{"formula": "CdPbS2", "sg": "P4/mmm", "xc": "optB88-vdW", "N(E) within ~0.4 eV of E_F [states/eV per atom]": 0.155}